DFT results

We ran r2SCAN+rVV10 on SiMe2(NMe2)2 adsorbed on bare AlN(10-10) (coverage 1.08 per nm², reacted: split into SiC4H12N (on Al and N) and C2H6N (on Al), 1 Si-N bond opened) (remark: not checked against measurements; other products may be lower) and found that its reactive adsorption energy from the gas (negative if exothermic) is -4.04 eV.
We ran rev-vdW-DF2//r2SCAN+rVV10 on SiH3(NMe2) adsorbed on chlorinated rutile TiO2(110), with 2.6 terminal Cl and 2.6 bridging Cl per nm² (coverage 0.87 per nm², reacted: split into SiC2H8N (on O) and H (on O), 1 Si-H bond opened) (remark: not checked against measurements; electrons probably enter the slab's conduction band, so it's sensitive to the cell and method; depends on the slab's thickness; other products may be lower) and found that its reactive adsorption energy from the gas (negative if exothermic) is -1.52 eV.
When Hf(MeCp)2Me(OMe) adsorbed on Si(100)-(2×1), with one Cl on each dimer atom (coverage 0.42 per nm², reacted: split into HfC13H17OCl (with Cl from the surface, unbound) and CH3 (on Si), 1 Hf-C bond opened) is calculated with HSE06-D3//r2SCAN+rVV10 (remark: not checked against measurements; other products may be lower), the reactive adsorption energy from the gas (negative if exothermic) is -1.96 eV.
We ran rev-vdW-DF2 on adsorbed O₃ on bare Ru(0001) (coverage 0.99 per nm², reacted: split into 3 × O (on Ru), 2 O-O bonds opened) (remark: the same calculation in r2SCAN+rVV10 missed its lab check) and found that its reactive adsorption energy from the gas (negative if exothermic) is -9.99 eV.
When HfCl₄ on the bare (111) surface of bixbyite In₂O₃ (coverage 0.56 per nm², reacted: split into HfCl3 (on In and O) and Cl (on In), 1 Hf-Cl bond opened) is calculated with RPBE-D3//r2SCAN+rVV10 (remark: not checked against measurements; other products may be lower), the reactive adsorption energy from the gas (negative if exothermic) is -2.61 eV.
We ran r2SCAN+rVV10 on OH/θ-TaN(0001), bare Ta termination (coverage 1.12 per nm², reacted: split into O (on Ta) and H (on Ta), 1 O-H bond opened) (remark: this method missed its lab check; the surface is metastable, as it has a lower form; other products may be lower) and found that its reactive adsorption energy from the gas (negative if exothermic) is -7.56 eV.
When SiH₂ on an a-SiO₂ surface with an OH density of 4.1 nm⁻² (coverage 0.69 per nm², reacted: its Si on 1 O and 1 Si, inserted into a surface bond, and in the surface 1 Si-O bond opened) is calculated with rev-vdW-DF2//r2SCAN+rVV10 (remark: the same calculation in r2SCAN+rVV10 missed its lab check; one small patch, and a learned potential made the glass; the surface is metastable, as it has a lower form; other products may be lower), the reactive adsorption energy from the gas (negative if exothermic) is -2.93 eV.
When ZrCp(NMe2)3 adsorbed on β-Si3N4(0001) with 6.0 OH and 6.0 NH per nm² (coverage 0.67 per nm², reacted: ZrC11H24N3 (with H from the surface, on O)) is calculated with RPBE-D3//r2SCAN+rVV10 (remark: not checked against measurements; the surface is metastable, as it has a lower form; other products may be lower), the reactive adsorption energy from the gas (negative if exothermic) is -1.38 eV.
We ran ωB97M-V//r2SCAN+rVV10 on F₂ on an a-HfO₂ surface with an OH density of 6.7 nm⁻² (coverage 0.84 per nm², reacted: split into 2 × F (on Hf), 1 F-F bond opened) (remark: not checked against measurements; one small patch, and a learned potential made the glass) and found that its reactive adsorption energy from the gas (negative if exothermic) is -3.90 eV.
We ran rev-vdW-DF2 on SnCl₄ adsorbed on Ir(111)-(2×2)-O with 0.25 ML O in fcc hollows (coverage 0.98 per nm², reacted: split into SnCl (on Ir) and 3 × Cl (on Ir), 3 Sn-Cl bonds opened) (remark: not checked against measurements; other products may be lower) and found that its reactive adsorption energy from the gas (negative if exothermic) is -2.61 eV.
We ran rev-vdW-DF2//r2SCAN+rVV10 on H2O2 adsorbed on bare β-Ga2O3(010) (coverage 0.73 per nm², reacted: split into O2 (on Ga) and 2 × H (on O), 2 O-H bonds opened) (remark: the surface is metastable, as it has a lower form; other products may be lower) and found that its reactive adsorption energy from the gas (negative if exothermic) is -3.06 eV.
When HCl/β-Mo₂N(001) (clean surface) (coverage 0.69 per nm², reacted: split into Cl (on Mo) and H (on Mo), 1 Cl-H bond opened) is calculated with rev-vdW-DF2 (remark: the same calculation in r2SCAN+rVV10 missed its lab check; the surface is metastable, as it has a lower form; other products may be lower), the reactive adsorption energy from the gas (negative if exothermic) is -2.38 eV.
We ran r2SCAN+rVV10 on acetic acid adsorbed on hydroxylated wurtzite ZnO(0001), with 5.6 bridging OH per nm² (coverage 0.92 per nm², reacted: split into C2H3O2 (on Zn) and H (on O), 1 O-H bond opened) (remark: not checked against measurements; the slab has an unscreened polarization field; other products may be lower) and found that its reactive adsorption energy from the gas (negative if exothermic) is -2.17 eV.
We ran rev-vdW-DF2//r2SCAN+rVV10 on atomic N adsorbed on 4H-SiC(0001), with one OH on each top Si atom (coverage 1.02 per nm², reacted: NH (with H from the surface, on O)) (remark: not checked against measurements; an idealized termination; other products may be lower) and found that its reactive adsorption energy from the gas (negative if exothermic) is -1.79 eV.
We ran vdW-DF2 on SiCl₄ adsorbed on Pt(111)-(2×2)-O with 0.25 ML O in fcc hollows (coverage 0.94 per nm², reacted: split into SiCl3 (on O and Pt) and Cl (on Pt), 1 Si-Cl bond opened) (remark: not checked against measurements; other products may be lower) and found that its reactive adsorption energy from the gas (negative if exothermic) is -1.21 eV.
When GaEt3 adsorbed on bare TiN(111), ending in Ti (coverage 1.08 per nm², reacted: split into GaC2H5 (on Ti), 2 × C2H2 (on Ti) and 6 × H (on Ti), 2 Ga-C and 6 C-H bonds opened) is calculated with r2SCAN+rVV10 (remark: this method missed its lab check; the slab's magnetism is unchecked; the slab's magnetism is probably much exaggerated; other products may be lower), the reactive adsorption energy from the gas (negative if exothermic) is -11.00 eV.